{"compound": "near-interface C_Si defect in SiO2/4H-SiC(1-100)", "system": "distance to interface 1: 5.5 Å, within 4H-SiC, site coordination: 4 C", "method": "DFT-r2SCAN", "remark": "one site in one model; shallow levels aren't counted", "thermodynamically stable charge state over the entire 4H-SiC band gap [e]": 0.00}